Calculated properties

[LDA] C3H3BrN2S3 (space group P21/m): average volume per atom = 15 Å³ per atom
[GGA-PBEsol] C15 NbCo₂ (space group Fd3̄m) (remark: doubtful: the average over energy may be far from the value at the Fermi level itself, and can even change the other way): electronic density of states near the Fermi level (within about 0.2 eV) = 1.555 states/eV per atom